DFT results

neutral Ga atom interacting with a neutral Tc atom in vacuum, for the lowest-energy unrestricted determinant found by scalar-relativistic LDA (remark: unlike r2SCAN's) => net number of unpaired electrons at 0.3 Å 0.00, net number of unpaired electrons at 0.45 Å 0.00, net number of unpaired electrons at 1.3 Å 0.00, net number of unpaired electrons at 1.5 Å 2, net number of unpaired electrons at 1.6 Å 2
Cu interstitial in a-Ta2N, largest interstitial voids as initial sites, relaxed, arithmetic mean over sites by RPBE on r2SCAN geometries (remark: not checked against measurements; a learned potential made the glass; the glass settled further at some sites) => dissolution energy relative to bulk Cu 0.06 eV
wurtzite Al0.67Sc0.33N containing 2.08 at.% yttrium relative to total cations, unstressed single-domain crystal, disorder represented by a single Al31Sc16YN48 quasirandom cell by HSE06 (remark: not checked against measurements) => piezoelectric stress coefficient e33 2.56 C/m², piezoelectric stress coefficient e31 -0.72 C/m², piezoelectric stress coefficient e15 -0.24 C/m², substrate-clamped piezoelectric coefficient (e31,f) -2.42 C/m²
Pca2_1 ZrO2 (101) slab in vacuum (8 cation layers), P ∥ c, F⁻(ads) on the P+ face and substitutional F_O on the P− face, 1 of each per 37 Å² cell by r2SCAN+rVV10 (remark: not checked against measurements) => mean bond length in cation plane 1 from the P+ surface 2.075 Å, mean bond length in cation plane 2 from the P+ surface 2.168 Å, mean bond length in cation plane 3 from the P+ surface 2.160 Å, mean bond length in cation plane 4 from the P+ surface 2.150 Å, mean bond length in cation plane 5 from the P+ surface 2.146 Å, mean bond length in cation plane 6 from the P+ surface 2.147 Å
fluorinated (10-10) facet of wurtzite-phase ZnO carrying 11.9 F per square nanometre, reaction Zn(OiPr)* + F* → Zn vacancy + ZnF(OiPr)(g) at a top Zn atom (originally bonded to 4 F and 1 O), periodic surface cell, 1.34 nm² in area by ωB97M-V//r2SCAN+rVV10 (remark: not checked against measurements; the surface is metastable, as it has a lower form) => energy required for desorption of the etch product 3.31 eV
Li2AuIn (F-43m), r2SCAN structure by LAK + Boltzmann transport with a constant mean free path (remark: not checked against measurements) => orbital MR (B ⊥ I, Bλ = 100 T nm, three-axis average) 0.42 %, orbital MR (B ⊥ I, Bλ = 1000 T nm, three-axis average) 17 %, relative resistivity change from orbital motion in a longitudinal magnetic field, averaged over three axes at Bℓ = 100 T nm 0.32 %, relative resistivity change from orbital motion in a longitudinal magnetic field, averaged over three axes at Bℓ = 1000 T nm 9.6 %
amorphous TiO2 (4.1 OH per nm²) with Ru(tmm)(CO)3 chemisorbed as O-Ru(CO)3(tmm·H)* via H transfer from O-H* to the tmm ligand, reaction Ru(CO)3(tmm·H)* + H2 → RuH(CO)3(tmm·H)* + H* (with that H on an atom that held the fragment, and then RuC7H8O3 leaves to the gas), supercell area 1.46 nm², p_gas = 10 Pa by transition-state theory on r2SCAN+rVV10 (remark: not checked against measurements; one patch of a glass that a learned potential made) => Arrhenius-form activation energy for release of the gaseous product from the surface at 250 °C 0.78 eV, log10 of the pre-exponential factor for product desorption in s⁻¹ at 250 °C 18.5, log10 of the first-order rate constant for desorption of the gaseous product in s⁻¹ at 250 °C 11.0
amorphous 3:2:1 indium-gallium-zinc oxide, Ga atom (bonded to 5 O and 1 H; to 6 O without the defect; 1.98 Å from the defect) at an O vacancy holding one H (charge -1; as H on metal; the missing O was bonded to 3 In and 1 Ga; nearest metals Ga at 2.0 Å, In at 2.3 Å, In at 2.3 Å, In at 2.8 Å and Zn at 3.5 Å) by HSE06 on r2SCAN geometries (remark: such values missed their lab check; a learned potential made the glass; it may ionize in a larger cell; metals trap two of the electrons, and in HSE06 such forms are almost never as stable as charge +1; includes a lasting rearrangement of the glass; the sign means little, as η is near 1) => ⁷¹Ga quadrupole coupling constant (C_Q) -12.2 MHz
the asymmetric 19.1° tilt grain boundary about [111], (-1 5 -4)/(-1 2 -1) in fcc Cu by r²SCAN (remark: not checked against measurements; a lower structure may exist; sensitive to the k-points; may depend on the cell's size) => γ_GB 0.91 J m-2
neutral Ga atom interacting with a neutral Re atom in vacuum, lowest-energy state found, zero impact parameter, as a function of c.m. collision energy by scalar-relativistic Hartree-Fock (remark: not checked against measurements; lacks spin-orbit coupling, which matters here) => minimum internuclear distance at a collision energy of 3 eV 1.969 Å, minimum internuclear distance at a collision energy of 10 eV 1.685 Å, minimum internuclear distance at a collision energy of 30 eV 1.420 Å, minimum internuclear distance at a collision energy of 100 eV 1.130 Å
the aqueous cleavage of the Si-O bond of SiF2-O in the ring SiF2O(SiH2O) (a cluster model of strained SiO2) by acid hydrolysis with H3O⁺, 3 further explicit waters, etchant at 1 mol/L, associative path by ωB97M-V/SMD//B3LYP-D4 (remark: this method missed its lab check; in ωB97M-V/SMD it lies below a neighboring minimum, so is no barrier from that side; probably too high, as the hydronium must stay beside the bond) => Gibbs free energy ΔG at 25 °C of the second transition state, involving cleavage of the Si–O bond and 2 hydrogen transfers, referenced to infinitely separated reactants -1.6 kJ/mol
amorphous 3:1:1 indium-gallium-zinc oxide, O atom (neighbours Ga at 1.85 Å (which has 4 O), Zn at 1.95 Å (4 O), In at 2.24 Å (6 O), In at 2.30 Å (5 O)), melt-quench model no. 4, without defects, 1 eV smearing, energy calibration from the experimental ZnO peak position by LAK with a full core hole on r2SCAN geometries (remark: not checked against measurements; a learned potential made the glass) => O K-edge absorption cross section at the 1st of 4 peaks 1.16 Mb, O K-edge XAS peak cross-section (peak 2 of 4) 0.67 Mb, O K-edge XANES peak cross-section (peak 3 of 4) 0.71 Mb, σ_abs at the 4th of 4 O K-edge maxima 0.39 Mb
gas-phase ion-pair formation e⁻ + MgMeCl → MgCl⁺ + CH3⁻ + e⁻ by PBE0-D3(BJ)//ωB97X-D3(BJ) (remark: not checked against measurements) => thermodynamic energy threshold E_thr at 0 K 10.48 eV
amorphous Al2O3 with 7.2 OH per 100 Å² of surface, MoO2Cl2 adsorbed on a full inhibitor layer of methanesulfonic acid (bound by MeSO3H + OH* → CH3SO3* + H2O; 3.6 per nm²), 1.11 nm² of surface per supercell by transition-state theory on r2SCAN+rVV10 (remark: not checked against measurements; one patch of a glass that a learned potential made; the slab has a lower form; with estimated vibrations) => Arrhenius desorption activation energy of the intact molecule at 400 °C 0.79 eV, log10 of the prefactor of molecular desorption in s⁻¹ at 400 °C 17.3, log10 of the rate constant for non-dissociative desorption in s⁻¹ at 250 °C 9.7, log10 of the rate constant for non-dissociative desorption in s⁻¹ at 400 °C 11.4, log10 of the rate constant for non-dissociative desorption in s⁻¹ at 550 °C 12.4
neutral Fe atom interacting with a neutral Sr atom in vacuum, lowest-energy state found, with respect to the isolated atoms by scalar-relativistic ωB97M-V (remark: not checked against measurements) => interaction energy at a separation of 2 Å 2.163 eV, interaction energy at a separation of 2.2 Å 1.183 eV, interaction energy at a separation of 2.4 Å 0.512 eV
adsorbate-free Co(0001) surface, ordered monolayer of the phosphonic acid C12H27O3P (R-PO(OH)2 → RPO3H* + ½ H2, R = dodecyl), 4.76 molecules/nm², 1 per cell by r2SCAN+rVV10 on rev-vdW-DF2 geometries (remark: not checked against measurements; uncertain by about 0.2 μB) => adsorption-induced change in the spin magnetic moment of the ferromagnetic slab 0.3 μB per molecule